{"formula": "Rh2O3(II)-type Ga2O3", "xc": "r2SCAN", "position of the strongest infrared absorption band [1/cm]": 314, "band strength A of the most intense IR absorption [km/mol]": 675, "IR intensity summed over all modes [km/mol]": 3651, "highest LO frequency of the IR-active modes [1/cm]": 708}
{"formula": "Ba2H3I", "sg": "P-3m1, No. 164", "xc": "r2SCAN", "position of the strongest infrared absorption band [1/cm]": 447, "band strength A of the most intense IR absorption [km/mol]": 6556, "IR intensity summed over all modes [km/mol]": 11692, "highest LO frequency of the IR-active modes [1/cm]": 949}